Simulation summary

| compound | functional | O2 dissociation barrier [eV] | O2 dissociative adsorption energy [eV] | work function before O2 arrives [eV] |
|---|---|---|---|---|
| O<sub>2</sub> on the (111) face of platinum with 3/8 of a monolayer of O adatoms at sites away from the pair | r2SCAN (VASP) | 0.54 | -0.66 | 6.00 |
| O<sub>2</sub> on clean Nb(110) | HSE06 (VASP) | 0.11 | -10.07 | 4.67 |